DFT results

Zn2SnGeO6 (R3, No. 146), -1.5% uniaxial strain along [0001] by DFT (PBEsol) → electron effective mass 0.20 m_e
LaSi2NbO8 (I-4m2, No. 119), +0.8% biaxial strain in the (100) plane by DFT (PBEsol) (remark: doubtful) → hole mass (harmonic mean over directions) 1.179 m_e
Tl2SnGeCl6 (Pm) by r2SCAN meta-GGA → volume 30.2 Å³/atom
PdAu4Cu3Sn4 (C2/m), -3.6% uniaxial strain along [001], other dimensions held by DFT-LDA (remark: doubtful) → energy relative to the unstrained cell 13.85 meV/atom